crystal; space group; theory; remark; result
silver nickel sulfide (AgNiS4); No. 13; DFT-r2SCAN; -; "nearest-neighbour S–S distance 2.07 angstrom; closest Ni–S contact distance 2.18 angstrom; closest Ag–S contact distance 2.53 angstrom"
tantalum gold carbide (Ta2AuC); No. 194; DFT-r2SCAN; -; "hyperbolic spectral bandwidth Δ(ħω) 0.00 eV; ⟨ε_2^inter⟩ (800–2500 nm) 23"
Sr-Rh-Ga compound Sr2RhGa3; No. 194; DFT-r2SCAN; metallic, and in good metals electrons carry most of the heat; "B/G 1.50; speed of sound (longitudinal) 4.17 km s⁻¹; transverse speed of sound 2.47 km s⁻¹; Debye velocity 2.74 km s⁻¹; Debye temperature 294 K; κ_ph,min 0.66 W/m·K"
Mg-Ni-Pd-In compound Mg3Ni2PdIn3; No. 189; DFT-r2SCAN; -; "occupation n_5p per In atom 2.8; mean energy of the filled indium 5p states measured from the Fermi level -3.19 eV"
NiMn2I6; C2/m; r2SCAN+U+rVV10; -; "in-plane electron effective mass 2.5 m₀; electron effective mass m_n* (density of states) 4.5 m₀; conduction band effective density of states N_c at room temperature 2.4e+20 cm⁻³; splitting between the lowest CB and the next like-spin CB 0.02 eV; absolute energy difference between the majority- and minority-spin conduction band edges 1.21 eV; hole effective mass m_p* 1.2 m₀"
Ti6C4As; No. 63; DFT-r2SCAN; -; "absorptive part of the interband relative permittivity at 3 eV 16; absorptive part of the interband relative permittivity at 5 eV 10"
RaCuFeCmO5; No. 99; r2SCAN+U; -; electron effective mass 1.00 m₀
V-Mo-Ir compound V14MoIr; No. 123; DFT-r2SCAN; -; "occupation n_3d per V atom 4.0; mean energy of the filled vanadium 3d states measured from the Fermi level -1.40 eV; occupation n_4d per Mo atom 5.5; mean energy of the filled molybdenum 4d states measured from the Fermi level -2.27 eV; occupation n_5d per Ir atom 7.8; mean energy of the filled iridium 5d states measured from the Fermi level -3.92 eV"
SrAg2; P6/mmm; DFT-r2SCAN; -; "occupation n_4d per Ag atom 9.9; mean energy of the filled silver 4d states measured from the Fermi level -4.96 eV"
SrMg(CO3)2; R-3; DFT-r2SCAN; -; electron effective mass 1.50 m₀
Ni-Rh-Ir compound NiRhIr; No. 107; DFT-r2SCAN; -; "closest Ni–Ir contact distance 2.56 angstrom; closest Ni–Rh contact distance 2.60 angstrom"
CaFeZrNbO7; Cc; DFT-HSE06; -; calculated minimum direct energy gap 3.74 eV
HfZrTiNi2Pd2As4; No. 6; DFT-r2SCAN; -; "average Bader charge of Hf 1.78 e; average Bader charge of Zr 1.63 e; average Bader charge of Ti 1.42 e; average Bader charge of Ni -0.15 e; average Bader charge of Pd -0.46 e; average Bader charge of As -0.91 e"
La2AgAu3; Fmmm; DFT-r2SCAN; -; "plasma frequency ω_p 4.44 eV; rms electron group velocity at E_F 5.03 ×10⁵ m/s; figure of merit ρ_0λ 13.9 ×10⁻¹⁶ Ω m²; ω_p,min 3.71 eV; highest plasma frequency ω_p in any direction 4.86 eV; ρλ along the most favorable axis 11.8 ×10⁻¹⁶ Ω m²"
vanadium ruthenium silicide (V2Ru5Si); No. 55; DFT-r2SCAN; -; formation energy -0.43 eV atom⁻¹
Hf-Au-Al compound Hf2AuAl3; No. 69; DFT-r2SCAN; -; "closest Au–Al contact distance 2.55 angstrom; closest Hf–Al contact distance 2.99 angstrom"
Ba-Ga-Bi compound Ba2Ga3Bi2; No. 12; r2SCAN+rVV10; -; "real part of the dielectric constant at a wavelength of 633 nm 5.5; imaginary part of the relative permittivity at 633 nm 17"
C3H7ClN8; No. 2; r2SCAN+rVV10; -; "closest H–N contact distance 1.01 angstrom; closest C–N contact distance 1.30 angstrom; closest H–Cl contact distance 2.18 angstrom"
lithium titanium vanadium oxide (Li2TiV2O6); No. 2; r2SCAN+U shifted to the HSE06 gap; -; "n(0) 2.14; high-frequency dielectric constant 4.60; optical constant n at 589 nm 2.26; birefringence in the long-wavelength limit 0.388; Δn at 589 nm 0.545; threshold energy for direct absorption of 1 per micrometer 2.66 eV"
lanthanum yttrium chromium oxide (LaYCr2O8); No. 119; r2SCAN+U shifted to the HSE06 gap; -; "n(0) 2.12; high-frequency dielectric constant 4.48; optical constant n at 589 nm 2.38; birefringence in the long-wavelength limit 0.130; Δn at 589 nm 0.070; threshold energy for direct absorption of 1 per micrometer 2.29 eV"
Zr-Co-In compound Zr2Co2In; No. 127; DFT-r2SCAN; -; "V_zz(Zr) 7.93 ×10²¹ V/m²; Zr-site field-gradient asymmetry parameter 0.32; modulus of the zirconium nuclear quadrupole coupling e²Qq/h 33.7 MHz; highest NQR transition frequency for Zr 9.93 MHz; V_zz(Co) -4.29 ×10²¹ V/m²; Co-site field-gradient asymmetry parameter 0.06"
C9H12N2O4; No. 9; DFT-HSE06; -; calculated energy gap 6.11 eV
Sr6PN2F3; No. 12; DFT-r2SCAN; -; volume per atom 21.7 Å^3/atom
Pd-Ag-Au compound Pd3Ag2Au6; No. 12; DFT-r2SCAN; -; D(E_F) with spin-orbit interaction 0.25 per eV per atom
Sr-Co-Ga compound Sr2CoGa6; No. 12; DFT-r2SCAN; -; "elastic stiffness C11 51.4 GPa; elastic stiffness C12 17.2 GPa; elastic stiffness C13 36.7 GPa; elastic stiffness C22 112 GPa; elastic stiffness C23 46.6 GPa; elastic stiffness C33 81.0 GPa"
yttrium palladium germanide (Y3Pd4Ge4); No. 71; DFT-r2SCAN; -; "reflectance at 450 nm 34 %; reflectance at 550 nm 44 %; reflectance at 633 nm 48 %; reflectance at 650 nm 49 %"
C19H19FeN; No. 4; r2SCAN+rVV10; -; "average Bader charge of N -1.24 e; average Bader charge of H 0.06 e; average Bader charge of Fe 0.84 e; average Bader charge of C -0.04 e"
Zr6GeBi2; P-62m; DFT-r2SCAN; -; bulk modulus 112 GPa
scandium thallium phosphide (Sc2TlP); No. 166; DFT-r2SCAN; -; "absorptive part of the interband relative permittivity at 3 eV 14; absorptive part of the interband relative permittivity at 5 eV 5.6"
Y-Mg compound YMg11; No. 141; DFT-r2SCAN; -; formation energy 0.02 eV atom⁻¹
Ti2CoPdCu2Al2; No. 115; DFT-r2SCAN; -; "modulus of the cobalt nuclear quadrupole coupling e²Qq/h 2.44 MHz; highest NQR transition frequency for Co 0.506 MHz; V_zz(Pd) -0.91 ×10²¹ V/m²; Pd-site field-gradient asymmetry parameter 0.80; modulus of the palladium nuclear quadrupole coupling e²Qq/h 14.6 MHz; highest NQR transition frequency for Pd 3.98 MHz"
Ni4Zn3Si; P4/mmm; DFT-r2SCAN; -; density of states at the Fermi level 0.36 per eV per atom